r²SCAN predicts that Si substitution for Al at the Al-terminated θ-CuAl2(001) ∥ N-terminated WC-type TaN(0001) CSL interface (most stable site, one solute atom per 1.08 nm², matched at 3:15 surface cells, rotated by 15°, TaN strained by 0.1% and -3.7%) (remark: an idealized interface, with no sites tried inside the TaN) has a closest Si-Cu separation at the solute atom of 2.37 angstrom, a closest Si-Al separation at the solute atom of 2.40 angstrom, a Bader partial charge of the Si impurity atom of -0.97 e and a Voronoi cell volume of the Si solute of 13.4 Å^3.